DFT results

1. the aqueous cleavage of the Ge-Si bond of Ge(SiH3)(OH)2-SiH3 (a cluster model of SiGe) by HF, 2 further explicit waters, etchant at 1 mol/L, direct path with no adduct: ωB97M-V/C-PCM//B3LYP-D4 (remark: this method missed its lab check) Gibbs energy of the reactant complex relative to the separated reactants (25 °C) 18.0 kJ/mol, Gibbs energy of the first transition state relative to the separated reactants (Ge-F forms, Ge-Si breaks and 2 H transfers, 25 °C) 171.1 kJ/mol, Gibbs energy of the intermediate relative to the separated reactants (with the bond broken and a new group on the center, 25 °C) 156.0 kJ/mol, Gibbs energy of the second transition state relative to the separated reactants (2 H transfers, 25 °C) 155.4 kJ/mol, Gibbs energy of the product complex relative to the separated reactants (25 °C) -23.3 kJ/mol